{"formula": "Sr2Pd3Ag4", "sg": "No. 69", "xc": "PBEsol", "ΔH_f [eV atom⁻¹]": -0.4}
{"formula": "TaVCo2", "sg": "No. 11", "xc": "PBEsol", "ΔH_f [eV atom⁻¹]": -0.2}